{"compound": "NaGd(SO₄)₂", "space_group": "P2₁/m", "method": "r2SCAN meta-GGA", "valence band edge splitting ΔE_v between spin channels [eV]": 0.01, "fully spin-polarised energy range at the bottom of the conduction band [eV]": 1.52}
{"compound": "Sc₅Rh₄Si₆", "space_group": "Immm", "method": "r2SCAN meta-GGA", "plasma frequency [eV]": 2.59, "rms band velocity at the Fermi level [×10⁵ m/s]": 3.14, "ρλ [×10⁻¹⁶ Ω m²]": 24.8, "smallest principal plasma frequency [eV]": 1.48, "largest principal plasma frequency [eV]": 3.64, "ρλ product along the best axis [×10⁻¹⁶ Ω m²]": 13.2}
{"compound": "La₂Mg₃Zn₃Ge₃", "space_group": "P-62m", "method": "r2SCAN meta-GGA", "calculated energy band gap [eV]": 0.00}
{"compound": "Pd₂PtBi₆", "space_group": "P-31m", "method": "r²SCAN+rVV10", "avg. Bader charge (Pd) [e]": -0.56, "avg. Bader charge (Pt) [e]": -0.83, "avg. Bader charge (Bi) [e]": 0.33}
{"compound": "MgVBO4", "space_group": "Cmcm", "method": "r²SCAN+U", "EFG V_zz (Mg) [×10²¹ V/m²]": -3.00, "asymmetry parameter of the electric field gradient at Mg": 0.66, "magnitude of C_Q(Mg) [MHz]": 14.4, "frequency of the uppermost Mg NQR line [MHz]": 4.04, "EFG V_zz (V) [×10²¹ V/m²]": 7.21, "asymmetry parameter of the electric field gradient at V": 0.46}
{"compound": "Ta₃Nb₄Mo₂", "space_group": "C2/m", "method": "r2SCAN meta-GGA", "density of states at the Fermi energy including spin-orbit interaction [per eV per atom]": 1.07}
{"compound": "Zr₂Ni₂InSb", "space_group": "I-42d", "method": "r2SCAN meta-GGA", "modulus of elasticity in shear [GPa]": 77.3, "Young's modulus E [GPa]": 193, "Poisson ratio": 0.25, "calculated density [g/cm^3]": 7.80, "bulk modulus of elasticity [GPa]": 129, "universal anisotropy index A^U": 0.07}
{"compound": "Zr₇S₁₂", "space_group": "P-1", "method": "r2SCAN meta-GGA", "elastic constant C11 [GPa]": 140, "elastic constant C12 [GPa]": 36.4, "elastic constant C13 [GPa]": 26.9, "elastic constant C22 [GPa]": 140, "elastic constant C23 [GPa]": 30.6, "elastic constant C33 [GPa]": 72.1}
{"compound": "Ti₃S", "space_group": "P4₂/n", "method": "r2SCAN meta-GGA", "Ti 3d PDOS per atom integrated over occupied states": 3.1, "mean energy of the filled titanium 3d states measured from the Fermi level [eV]": -1.55, "S 3p PDOS per atom integrated over occupied states": 4.5, "mean energy of the filled sulfur 3p states measured from the Fermi level [eV]": -6.41}
{"compound": "Na₂PtH₄", "space_group": "I4/mmm", "method": "r2SCAN meta-GGA", "energy separation ΔE to the next valence band [eV]": 0.42}
{"compound": "La₈Cu₂In", "space_group": "C2/m", "method": "r2SCAN meta-GGA", "La 5d PDOS per atom integrated over occupied states": 2.3, "mean energy of the filled lanthanum 5d states measured from the Fermi level [eV]": -1.13, "La 4f PDOS per atom integrated over occupied states": 0.1, "mean energy of the filled lanthanum 4f states measured from the Fermi level [eV]": -0.86, "Cu 3d PDOS per atom integrated over occupied states": 9.6, "mean energy of the filled copper 3d states measured from the Fermi level [eV]": -3.16}
{"compound": "K₄MgW₃O₁₂", "space_group": "P-1", "method": "r2SCAN meta-GGA", "Pugh ratio (K/G)": 1.96, "speed of sound (longitudinal) [km s⁻¹]": 3.24, "v_t [km s⁻¹]": 1.79, "mean sound speed [km s⁻¹]": 1.99, "θ_Debye [K]": 228, "glass limit of κ_lat [W/(m·K)]": 0.56}